{"compound": "Na5PS", "space_group": "P4/mmm", "method": "BEEF-vdW", "min. optical phonon freq. at Γ (imag. as negative) [cm⁻¹]": 49.78}
{"compound": "antiperovskite Co3MgC", "method": "r²SCAN", "remark": "doubtful: the cell isn't fully relaxed", "min. optical phonon freq. at Γ (imag. as negative) [cm⁻¹]": 152.6}
{"compound": "strontium zincate (SrZnO2)", "space_group": "P3_121", "method": "vdW-DF-cx", "min. optical phonon freq. at Γ (imag. as negative) [cm⁻¹]": 22.37}
{"compound": "Nb2Fe", "space_group": "P-3m1", "method": "MACE-MPA-0 (machine-learned potential)", "min. optical phonon freq. at Γ (imag. as negative) [cm⁻¹]": 153.2}
{"compound": "Fe2Pd4CuPt", "space_group": "Cmmm", "system": "at 8 GPa", "method": "EAM (force field)", "min. optical phonon freq. at Γ (imag. as negative) [cm⁻¹]": 58.93}
{"compound": "Cd3Zn3S4Se2", "space_group": "P3m1", "method": "r²SCAN", "min. optical phonon freq. at Γ (imag. as negative) [cm⁻¹]": 27.33, "orientation-averaged phonon thermal conductivity at room temperature [W/mK]": 7.741, "κL perpendicular to c at room temperature [W/mK]": 8.697, "average lattice thermal conductivity of the isotopically pure crystal at room temperature [W/mK]": 8.027}
{"compound": "SrZnSi", "space_group": "P6_3/mmc", "method": "HSE06", "min. optical phonon freq. at Γ (imag. as negative) [cm⁻¹]": 89.73}
{"compound": "BaMgCuAs2", "space_group": "I-4m2", "method": "PET-OMAD-S (machine-learned potential)", "min. optical phonon freq. at Γ (imag. as negative) [cm⁻¹]": 72.81}
{"compound": "Cu2SnS3", "space_group": "Imm2", "system": "at 3 GPa", "method": "r²SCAN", "min. optical phonon freq. at Γ (imag. as negative) [cm⁻¹]": 62.37}
{"compound": "Ta3TiRh4", "space_group": "I4/mmm", "method": "PET-OMat-S (machine-learned potential)", "min. optical phonon freq. at Γ (imag. as negative) [cm⁻¹]": 47.80}
{"compound": "TaAu5", "space_group": "C2/m", "system": "+1.5% biaxial strain in the (001) plane", "method": "r²SCAN", "min. optical phonon freq. at Γ (imag. as negative) [cm⁻¹]": 36.81}
{"compound": "PdCu4Bi", "space_group": "F-43m", "method": "HSE06", "min. optical phonon freq. at Γ (imag. as negative) [cm⁻¹]": 61.08}
{"compound": "rhombohedral molybdenum(IV) sulfide", "system": "at 2 GPa", "method": "optPBE-vdW", "min. optical phonon freq. at Γ (imag. as negative) [cm⁻¹]": 278.2}
{"compound": "chalcopyrite-type zinc tin antimonide", "method": "SevenNet-0+D3(BJ) (machine-learned potential)", "min. optical phonon freq. at Γ (imag. as negative) [cm⁻¹]": 39.84}
{"compound": "MgGeBi2", "space_group": "I-42d", "method": "PET-OMat-S (machine-learned potential)", "min. optical phonon freq. at Γ (imag. as negative) [cm⁻¹]": 13.83}
{"compound": "33R-carborundum", "method": "PBEsol", "min. optical phonon freq. at Γ (imag. as negative) [cm⁻¹]": 81.95, "average electronic part of the relative permittivity": 7.184, "directionally averaged long-wavelength refractive index": 2.680, "extraordinary minus ordinary refractive index": 0.050, "measured": "SiC (4H, P63mc): refractive index 2.6 (300 K, approximate, below the gap and above infrared absorption bands); SiC (phase not stated): electronic permittivity 6.7 (table mostly at 300 K), size of the birefringence 0.043 (single crystal, at 589 nm)"}
{"compound": "γ-indium(II) selenide", "space_group": "R3m", "system": "+2.4% biaxial strain in the (0001) plane, other dimensions held", "method": "r²SCAN+D3(BJ)", "min. optical phonon freq. at Γ (imag. as negative) [cm⁻¹]": 40.35}
{"compound": "TaNbWMo", "space_group": "P4mm", "method": "PBEsol", "min. optical phonon freq. at Γ (imag. as negative) [cm⁻¹]": 125.4, "phonon contribution to the basal-plane electrical resistivity at room temperature [uOhm cm]": 4.276, "c-axis electron-phonon resistivity at room temperature [uOhm cm]": 4.508, "total EPC strength λ": 0.244, "electron MFP at room temperature [nm]": 17.14}
{"compound": "RhAgCu4", "space_group": "F-43m", "method": "HSE06", "min. optical phonon freq. at Γ (imag. as negative) [cm⁻¹]": 51.22}
{"compound": "Mg2HgI6", "space_group": "C2/m", "method": "r²SCAN+rVV10", "min. optical phonon freq. at Γ (imag. as negative) [cm⁻¹]": 27.33}
{"compound": "In3GaPSb3", "space_group": "Pm", "system": "+4.5% shear strain between [001] and [010]", "method": "SOGGA", "min. optical phonon freq. at Γ (imag. as negative) [cm⁻¹]": 22.90}
{"compound": "SnMg3O4", "space_group": "P-4m2", "method": "r²SCAN", "min. optical phonon freq. at Γ (imag. as negative) [cm⁻¹]": -150.6}
{"compound": "KYS2", "space_group": "R-3m", "system": "+2% biaxial strain in the (11-20) plane", "method": "r²SCAN+D3(BJ)-ATM", "min. optical phonon freq. at Γ (imag. as negative) [cm⁻¹]": 98.26, "average electronic part of the relative permittivity": 4.389, "directionally averaged long-wavelength refractive index": 2.095}
{"compound": "Ba3CaSe4", "space_group": "P4/mmm", "system": "-3% uniaxial strain along [110]", "method": "r²SCAN", "min. optical phonon freq. at Γ (imag. as negative) [cm⁻¹]": 35.41, "average electronic part of the relative permittivity": 4.898, "directionally averaged long-wavelength refractive index": 2.213}
{"compound": "CsC2N2Br", "space_group": "R-3m", "method": "PET-MAD-S 1.6 (machine-learned potential)", "min. optical phonon freq. at Γ (imag. as negative) [cm⁻¹]": -89.18}
{"compound": "SrCu2Se2", "space_group": "P-3m1", "method": "GAM", "min. optical phonon freq. at Γ (imag. as negative) [cm⁻¹]": -35.56}
{"compound": "wurtzite zinc(II) oxide", "system": "+1.5% shear strain between [1-100] and [11-20]", "method": "PET-OMat-S (machine-learned potential)", "min. optical phonon freq. at Γ (imag. as negative) [cm⁻¹]": 95.97}
{"compound": "LiLa2AuO2Te2", "space_group": "P-4m2", "system": "+1.5% biaxial strain in the (001) plane, other dimensions held", "method": "r²SCAN", "min. optical phonon freq. at Γ (imag. as negative) [cm⁻¹]": 26.56, "average electronic part of the relative permittivity": 7.624, "directionally averaged long-wavelength refractive index": 2.761}
{"compound": "RuPtGaAl", "space_group": "F-43m", "method": "HSE06", "min. optical phonon freq. at Γ (imag. as negative) [cm⁻¹]": 165.6}
{"compound": "NiAs-type chromium(II) telluride", "method": "r²SCAN", "min. optical phonon freq. at Γ (imag. as negative) [cm⁻¹]": 100.4}
{"compound": "GeTiO4", "space_group": "Cc", "system": "-1% biaxial strain in the (100) plane", "method": "r²SCAN", "min. optical phonon freq. at Γ (imag. as negative) [cm⁻¹]": 23.48}
{"compound": "Zr4PtZn", "space_group": "Cmmm", "method": "HSE06", "min. optical phonon freq. at Γ (imag. as negative) [cm⁻¹]": 17.56}